Calculated properties

Formula	Space group	Case	Functional	Remark	Lowest principal component of the activation elastic dipole tensor, transition state minus the orientation average of the ground state (positive if the crystal expands) [eV]	Middle eigenvalue of ΔP = P_saddle − ⟨P_ground state⟩, with ⟨ ⟩ the average over orientations (positive for lattice expansion) [eV]	Maximum eigenvalue of the elastic dipole difference P_saddle − ⟨P_gs⟩, with ⟨ ⟩ the average over orientations (positive = expansive) [eV]
quartz-type germanium dioxide	-	Ni_{i} migration, path: the lowest for long-range travel along one line, charge +2	HSE06	a rival form or path lies close; the supercell may bias an open shell's anisotropy; not checked against measurements	-0.8	-0.5	3.4
wurtzite beryllium oxide	-	W_{i} migration, path: the lowest for long-range travel within one plane, charge +2	DD-r2SCAN	a rival form or path lies close; the supercell may bias an open shell's anisotropy; not checked against measurements	-8.1	2.2	17.0
3C-SiC	F-43m	Te migration by the vacancy mechanism, path: the lowest for long-range travel, on Si's site, paired with a vacancy of Si, charge +1	HSE06	a rival form or path lies close; not checked against measurements	6.8	22.2	28.0
zinc-blende ZnS	F-43m	Cr migration by the interstitial mechanism, path: the lowest for long-range travel, charge +1	r2SCAN	not checked against measurements	-0.5	3.4	3.4